DFT results

Task: estimate the GGA-PBEsol result for a single Al adatom on W(110) under 1.5% of biaxial tension (remark: not checked against measurements).
Answer: ΔE_hop, easy direction 0.567 eV

Task: estimate the rev-vdW-DF2 on r²SCAN+rVV10 geometries result for free-standing monolayer 1H-MoS2 with a vacancy of one Mo and all its six S neighbours (in a 74-atom periodic cell of the sheet).
Answer: total magnetic moment 6 Bohr magnetons

Q: What does TASK give for a near-interface H_i at the Al₀.₂₅Ga₀.₇₅N(0001)/Al₂O₃ interface (2.4 Å into the Al0.25Ga0.75N from interface 2, the N face, (000-1), of Al0.25Ga0.75N against Al2O3, bonded to 1 N at charge +1, bonded to 2 Al + 1 Ga at charge -1) (remark: one site in one model; the same calculation in HSE06 missed its lab check)?
A: The effective correlation energy U_eff at charge state 0 is -2.88 eV.

Task: estimate the r²SCAN on r²SCAN+rVV10 geometries result for a free-standing (-111) film of 6 cation layers cut from monoclinic (P21/c) ZrO2 (bare, doped with 1 Ba for Zr and 1 O vacancy per 44 Å² cell, dopants in the outermost cation layer) (remark: the same calculation in r2SCAN+rVV10 missed its lab check).
Answer: E_seg for Ba from the film centre, negative if favourable -2.892 eV per Ba